DFT results

r2SCAN+U run on CoMn2Fe3O8 (R-3m) finished: largest atom-resolved magnetic moment = 3.99 μB, J_s = 0.68 T, energy by which FM order is favored over the best competing order = -192 meV per magnetic atom
r²SCAN run on Cu3MnO4 (Pmma) finished: maximum altermagnetic spin splitting = 0.10 eV, mean altermagnetic band splitting = 0.017 eV, E(lowest non-altermagnetic order) − E(lowest altermagnetic order) = 0.2 meV per magnetic atom
r2SCAN+U run on CoU6O14 (R3) finished: largest atom-resolved magnetic moment = 2.65 μB, J_s = 0.30 T, absolute spin polarisation at the Fermi level = 100 %, energy by which FM order is favored over the best competing order = -4 meV per magnetic atom
r2SCAN+D4 run on Hg2AuTe2F (P21) finished: calculated density = 9.28 g/cm^3, decomposition energy (negative if stable) = 33 meV per atom
r2SCAN+rVV10 run on Pb2InSbO6 (R3) finished: heat of formation = -1.6 eV/atom
PBEsol+DMFT at 600 K with a fixed double counting run on ThCr2Si2-type TlCo2S2, double counting: fixed, kelvin: 600 finished: magnetic-ion PDOS normalized to the total DOS at the poorer DMFT gap edge (0 when the gap is absent or determined by a wide band) = 0.0 %, site-averaged persistent magnetic moment μ_Co in DMFT = 1.1 μB
r²SCAN run on LuMgRh4Sn2 (R-3m) finished: volume = 16 Å^3/atom
r²SCAN run on Na3BaMnO5 (P1) finished: magnetic moment per atom = 0.0 μ_B/atom
HSE run on CsTlCl4 (I41/a) finished: calculated band gap = 4.0 eV
r²SCAN run on LaMnNi4 (Cccm) finished: calculated density = 8.03 g/cm^3, decomposition energy (negative if stable) = 28 meV per atom, cohesive energy (E_coh) = 4.54 eV/atom, DOS at E_F = 0.53 per eV per atom
PBE0 run on zabuyelite (Li2CO3) (C2/c) finished: magnetic moment per atom = 0.0 μ_B/atom
r2SCAN+rVV10 run on PbLuCuTe3 (Cmcm) finished: heat of formation = -0.8 eV/atom
vdW-DF3-opt2 run on InSe (C2/m) finished: volume = 29 Å^3/atom
r2SCAN+rVV10 run on CsV2HS2 (P-3m1) finished: calculated density = 4.49 g/cm^3, decomposition energy (negative if stable) = 331 meV per atom, cohesive energy (E_coh) = 3.99 eV/atom
r2SCAN+rVV10 run on NaLi2Bi (Fm-3m) finished: calculated density = 4.91 g/cm^3, decomposition energy (negative if stable) = -17 meV per atom, cohesive energy (E_coh) = 2.33 eV/atom
HSE run on BiPoF (P3m1) finished: calculated band gap = 0.8 eV
r²SCAN run on La4Y2OsCd2 (Immm) finished: magnetic moment per atom = 0.0 μ_B/atom
r2SCAN+rVV10 run on PbPdBr6 (P42/m) finished: calculated density = 5.56 g/cm^3, decomposition energy (negative if stable) = -17 meV per atom, cohesive energy (E_coh) = 2.64 eV/atom
GGA-PBE run on Be4WN4 (R3m) finished: magnetic moment per atom = 0.0 μ_B/atom
r²SCAN run on Cu2MgSnS4 (Pm), ISPIN = 1 finished: volume = 19 Å^3/atom
r2SCAN+rVV10 run on K3WOHS4 (Pmn21) finished: magnetic moment per atom = 0.0 μ_B/atom
r2SCAN+U run on Co3(BO3)2 (Pnnm) (remark: the magnetic order is undecided) finished: magnetic moment per atom = 0.3 μ_B/atom
the RPA on formation and cohesion (on PBEsol's orbitals) run on Zn2VN3 (Cmc21) finished: atomisation energy per atom within the random phase approximation (RPA) = 3.99 eV/atom, RPA energy of formation ΔE_f = -0.39 eV/atom
r2SCAN+U run on Li3Fe2O5 (P-1) finished: magnetic moment per atom = 0.4 μ_B/atom